Computed values

Q: What does PET-OMAD-S (machine-learned potential) give for Nb1 Se1 Te1 (space group P-6m2) (ordered P-6m2 structure with 30% unlike-atom pairs) (remark: doubtful: it includes the strain energy of another functional's geometry)?
A: The energy relative to the P-6m2 order with 35% unlike pairs is 2.916 meV/atom.